Calculated properties

formula  space group  case  theory  calculated minimum vertical band gap [eV]  hole effective mass (harmonic mean over directions) [m_e]  elastic strain energy [meV atom⁻¹]  average in-plane normal stress (+ tensile, − compressive) [GPa]
half-Heusler TiPtGe  F-43m  +2.4% biaxial strain in the (110) plane, other dimensions held  hybrid DFT (HSE06)  2.358  0.590  23.58  8.551